Computed values

formula & symmetry & system & method & mean atomic volume [Å^3/atom] \\
\hline
ordered MgS$_{0.25}$Se$_{0.5}$Te$_{0.25}$ & C222, no. 21 & P-4m2 order & DFT (r2SCAN) & 26.9 \\
AgSn2Sb & R-3m & -1% biaxial strain in the (0001) plane & DFT (PBEsol) & 25.3 \\